Simulation summary

Task: estimate the DFT (PBEsol) result for ordered AlP0.2Sb0.8 [R3m, rhombohedral] (+1.5% (0001) biaxial strain, out-of-plane dimension fixed) (remark: doubtful: the gap is so narrow that the bands may be inverted).
Answer: reciprocal of the direction-averaged inverse hole effective mass 0.173 mₑ

Task: estimate the DFT (LDA) result for ordered TiIn0.5Al0.5 [P4/mmm, tetragonal] ((100) in-plane biaxial strain of -0.8%).
Answer: calculated VBM–CBM gap 0.00 eV

Q: What does mBEEF give for AlF6Ir [R-3, rhombohedral]?
A: The calculated direct band gap is 2.755 eV.

Q: What does rVV10 give for C3H3BrN2S3 [P21/m, monoclinic] ((001) in-plane biaxial strain of -0.5%)?
A: The calculated direct band gap is 1.454 eV.